| compound | space group | system | functional | remark | result |
|---|---|---|---|---|---|
| baddeleyite-type hafnium(IV) oxide | - | Hf-site Co (CoHf), overall spin moment 2 μB when the defect charge is +1, 3 μB when it is 0, metastable arrangement when it is 0 | DD-r2SCAN | the same atoms are lower as another defect; the spin is unsure; a lower electronic state was found | mass-weighted displacement ΔQ between the charge states (+1/0) 2.19 amu^½ Å; largest displacement of an atom between the charge states (+1/0) 0.22 Å |
| V–Zn pair (neutral atoms, isolated) | - | lowest state identified, atoms colliding head-on, vs. initial relative kinetic energy | scalar-relativistic PBE0 | not checked against measurements | distance of closest approach (at 1000 eV) 0.523 Å; distance of closest approach (at 3000 eV) 0.3645 Å |
| rutile-structured TiO2 | - | (110) film clamped to the lattice of SnO2, space group Ima2, the ideal rutile cell's axes a ≤ b | LDA | the same calculation in PBEsol on the r2SCAN+rVV10 structure missed its lab check | optical permittivity along a 7.02; optical permittivity along b 7.02; optical permittivity along c 6.90 |
| aqueous oxidation of the Si-Si bond of Si(OSiH3)(SiH3)(OH)-SiH3 (a cluster model of silicon with oxygen) by H2O2 | - | microsolvated by 3 additional H2O, c(etchant) = 1 mol/L, oxidation in multiple steps | LC-ωPBE-D3(BJ)/SMD//B3LYP-D4 | this method missed its lab check | Gibbs energy barrier at 25 °C (largest rise from the reactants or any minimum reached first) 115.3 kJ/mol; log10 of the Eyring rate per bond in s⁻¹ (25 °C, 1 mol/L of etchant) -7.4 |
| monoclinic zirconium(IV) oxide | No. 14 | O-site N (NO), -1 charged defect at the triply coordinated oxygen position | HSE06 | - | distance from N to O (the nearest O) 2.60 Å; stretching force constant between N and O (the nearest O) 5.1 eV/Å²; distance from N to O (the 2nd nearest O) 2.64 Å; stretching force constant between N and O (the 2nd nearest O) 5.3 eV/Å² |
| ordered Sc0.125Al0.875N | No. 8 | N-site P (PN), ordered alloy, lattice site 2a, coordination shell Al ×4 at avg. 1.94 Å, best-case growth for forming this defect, Δμ(P) = -2.08 eV, Δμ(N) = -3.05 eV w.r.t. the pure elements | r2SCAN with HSE06 band edges | an unsure finite-size correction; the host itself is unstable; the chemical potentials are unsure; not checked against measurements | formation energy with Fermi level at valence band top (charge +6) -2.29 eV |
| surface reaction Al(CH2CHCH2)I_ads → Al(CH2CHCH2)_ads + I_ads on CoAl(110), Al/Co termination | - | - | RPBE//rev-vdW-DF2 | this method puts whole depositions too far uphill | reaction energy (each species adsorbed separately) -0.41 eV |
| W cluster with 5 atoms on Ti(0001) | - | adsorption only, no surface reaction | RPBE | the same calculation in r2SCAN+rVV10 missed its lab check; the slab's magnetism may be an artefact | energy of the heaped or upright form less the flat-lying form 0.81 eV |
| interstitial O in the subsurface of Al/Ni-terminated NiAl(110) | - | areal oxygen concentration 1.4 nm⁻², lowest-energy configuration with the atom in the first 2.15 Å below the surface | rev-vdW-DF2 | this method missed its lab check on pure metals | absorption energy (O taken from gaseous H2O minus H2, negative if exothermic) 1.26 eV; energy relative to O on the surface 2.10 eV |
| reaction Ir(EtCp)(cod)* → Ir(cyclo[CCH2CH2CHCHCH2CH2CH])(EtCp)* + H* on Ir(111) precovered with 7.4 O per nm² | - | 1.61 nm² cell, cod: 1,5-cyclooctadiene | optB88-vdW//rev-vdW-DF2 | the same calculation in rev-vdW-DF2 missed its lab check on clean surfaces' barriers; any barrier to entering the layer is left out | energy of the transition state relative to the gas-phase reactant -0.43 eV |
| the reaction Ru(CF3C(O)CC(CF3)O)(hfac)(CO)2* → Ru(hfac)(CO)2* + CF3C(O)CC(CF3)O* on Ru(0001) | - | hfac: hexafluoroacetylacetonate | rev-vdW-DF2 | this method missed its lab check; close to its periodic image, so may depend on the cell's size | activation barrier from the adsorbed reactant 0.89 eV |
| gas-phase dissociative ionization e⁻ + AlMe2Cl → AlMeCl⁺ + CH3 + 2 e⁻ | - | - | B2GP-PLYP-D3(BJ)//ωB97X-D3(BJ) | not checked against measurements | thermochemical threshold energy at 0 K 10.37 eV |